Computed values

Formula & Symmetry & Functional & Calculated E$_{gap}$ [eV] \\
\hline
AlSi4C4N & Pmn21 & GW (G₀W₀@r²SCAN) & 2.68 \\